Computed values

| Formula | Space group | Case | Theory | Energy of disordered spins above the order [meV per spin] | Share of their size that disordered spins keep [%] | Change of pressure as the spins disorder [GPa] |
|---|---|---|---|---|---|---|
| FeIr₃ | Pm3̄m, cubic | transition: Néel | r2SCAN | 61 | 100 | 0.4 |
| Al₅CoMn | P4/mmm, tetragonal | transition: Curie | r2SCAN | 67 | 95 | 0.4 |